harmonic transition-state theory on r2SCAN+rVV10//rev-vdW-DF2 gives the reaction Rh(cod)(Cp)* → Rh(cyclo[CH2CH2CHCHCH2CHCHCH])(Cp)* + H* on Rh(211) precovered with 7.9 O per nm² (1.78 nm² cell, cod: 1,5-cyclooctadiene) (remark: the same calculation in rev-vdW-DF2 missed its lab check on clean surfaces' barriers; the surface itself rearranges; the layer rearranges into a higher form than its reference, and a lower one may exist; an adsorbate's ring lies on the surface, and has nearly left its metal; the barrier may be too high, as the path starts above the reactants' lowest state; the slab's lower magnetic state isn't used; may be too fast, as any rise to the separated fragments isn't counted) a log10 of the forward rate constant in s⁻¹ (200 °C) of 2.2, a log10 of the forward rate constant in s⁻¹ (300 °C) of 4.0 and a log10 of the forward rate constant in s⁻¹ (400 °C) of 5.3.

harmonic transition-state theory on optB88-vdW//rev-vdW-DF2 predicts that the reaction Ru(dmpd)2* → Ru(dmpd)* + dmpd* on Ru(0001) precovered with 5.0 O per nm² (1.59 nm² cell, dmpd: 2,4-dimethylpentadienyl) (remark: the same calculation in rev-vdW-DF2 missed its lab check on clean surfaces' barriers; DFT didn't follow the whole path; may be too fast, as any rise to the separated fragments isn't counted) has a log10 of the forward rate constant in s⁻¹ (200 °C) of 6.8, a log10 of the forward rate constant in s⁻¹ (300 °C) of 7.8 and a log10 of the forward rate constant in s⁻¹ (400 °C) of 8.5.